DFT results

Q: What does r2SCAN+rVV10 give for the (213̄0) facet of hexagonal Nd₅CuBi₃ (P6₃/mcm, no. 193)?
A: The surface energy is 1.05 J/m2.

Q: What does r²SCAN give for the (001) facet of orthorhombic La₂Fe₂S₅ (Cmc2₁, no. 36) (remark: may be polar)?
A: The surface energy is 0.75 J/m2.

Task: estimate the r²SCAN result for the (210) facet of orthorhombic ZnAl₂GeN₄ (Pmn2₁, no. 31).
Answer: surface energy 2.14 J/m2

Q: What does r²SCAN give for the (331) surface of Y4NiAg (F-43m) (no spin)?
A: The surface energy is 1.17 J/m2.

Q: What does r²SCAN give for the (100) facet of orthorhombic Y₅Al₂Te₂ (Cmce, no. 64)?
A: The surface energy is 0.45 J/m2.

Q: What does r²SCAN give for the (0001) surface of Mg2GaSbO6 (R3) (remark: may be polar)?
A: The surface energy is 1.44 J/m2.

Task: estimate the r²SCAN result for the (221) surface of CdSnAsP (Cc).
Answer: surface energy 0.66 J/m2

Q: What does r²SCAN give for the (112̄2) facet of hexagonal ZrAsH (P6̄m2, no. 187)?
A: The surface energy is 1.65 J/m2.